{"compound": "MoO3(C2H3O2)(OH)²⁻ (aq)", "system": "distorted trigonal bipyramidal, singlet, ligand bound by 1 carboxyl O; ligand, in any protonation state: acetate", "method": "B3LYP-D4/C-PCM with no outer waters", "O–H bond length for the most positively charged H [Å]": 0.974, "zero-point vibrational energy (ZPVE) [kJ mol⁻¹]": 189.1, "number of atoms directly bonded to the molybdenum atom": 5}
{"compound": "[Ta(C3H4O3)(OH)3(H2O)] (solvent: water)", "system": "distorted octahedral, singlet, ligand bound by 1 alcohol O and 1 carboxyl O; ligand, in any protonation state: L-lactate", "method": "B3LYP-D4/C-PCM with no outer waters", "O–H bond length for the most positively charged H [Å]": 0.972, "zero-point vibrational energy (ZPVE) [kJ mol⁻¹]": 356.3, "number of atoms directly bonded to the tantalum atom": 6}
{"compound": "[Ga(NH3)2(H2O)4]³⁺ complex in water", "system": "octahedral coordination, spin singlet", "method": "B3LYP-D4/C-PCM with no outer waters", "O–H bond length for the most positively charged H [Å]": 0.974, "zero-point vibrational energy (ZPVE) [kJ mol⁻¹]": 471.5, "number of atoms directly bonded to the gallium atom": 6}
{"compound": "Zn(C3H2O4)2(H2O)²⁻ (aq)", "system": "trigonal bipyramidal, singlet, ligand bound by 4 carboxyl O; ligand, in any protonation state: malonate", "method": "B3LYP-D4/C-PCM with no outer waters", "O–H bond length for the most positively charged H [Å]": 0.971, "zero-point vibrational energy (ZPVE) [kJ mol⁻¹]": 347.4, "number of atoms directly bonded to the zinc atom": 5}
{"compound": "[Nb(O2)3(H2O)]⁻ anion in water", "system": "roughly capped octahedral, singlet, ligand bound by 6 O; ligand, in any protonation state: peroxide", "method": "B3LYP-D4/C-PCM with no outer waters", "O–H bond length for the most positively charged H [Å]": 0.973, "zero-point vibrational energy (ZPVE) [kJ mol⁻¹]": 107.6, "number of atoms directly bonded to the niobium atom": 7}
{"compound": "[Pd(C3H4N2)(OH)(H2O)2]⁺(aq)", "system": "square planar, singlet, ligand bound by 1 ring N, protonated at ring N; ligand, in any protonation state: pyrazole", "method": "B3LYP-D4/C-PCM with no outer waters", "O–H bond length for the most positively charged H [Å]": 0.974, "zero-point vibrational energy (ZPVE) [kJ mol⁻¹]": 360.7, "number of atoms directly bonded to the palladium atom": 4}
{"compound": "[PbF(H2O)3]⁺(aq)", "system": "distorted seesaw, singlet", "method": "B3LYP-D4/C-PCM with no outer waters", "O–H bond length for the most positively charged H [Å]": 0.972, "zero-point vibrational energy (ZPVE) [kJ mol⁻¹]": 187.9, "number of atoms directly bonded to the lead atom": 4}
{"compound": "[TiO(HPO4)(H2O)4] (solvent: water)", "system": "distorted octahedral, singlet, ligand bound by 1 phosphoryl O, protonated at phosphoryl O; ligand, in any protonation state: phosphate", "method": "B3LYP-D4/C-PCM with no outer waters", "O–H bond length for the most positively charged H [Å]": 0.971, "zero-point vibrational energy (ZPVE) [kJ mol⁻¹]": 342.1, "number of atoms directly bonded to the titanium atom": 6}